DFT results

Crystal; Symmetry; Method; Result
Cd4FeOTeSe3; P1, #1; r2SCAN; average distance between Te and its 4 nearest neighbours 2.769 Å
Cu2HgGeTe2S2; Fmm2; r2SCAN; average distance between Te and its 4 nearest neighbours 2.622 Å
Cu4Zn2Si2S6TeSe; Pm, #6; PBEsol; "average distance between Te and its 4 nearest neighbours 2.505 Å; average distance between Se and its 4 nearest neighbours 2.369 Å"
Ir8Te3S9; P1, #1; PBEsol; average distance between Te and its 4 nearest neighbours 2.550 Å
Zn8S2TeSe5; Pm, #6; PBEsol; "average distance between Te and its 4 nearest neighbours 2.560 Å; average distance between Se and its 4 nearest neighbours 2.438 Å"
HfTe3; P21/m, #11; rVV10; average distance between Te and its 4 nearest neighbours 3.031 Å
MgCu2SiTeS3; Pmn21, #31; HSE06; average distance between Te and its 4 nearest neighbours 2.594 Å
Be2Hg8Se6TeS3; C2, #5; r2SCAN; "average distance between Te and its 4 nearest neighbours 2.659 Å; average distance between S and its 4 nearest neighbours 2.518 Å"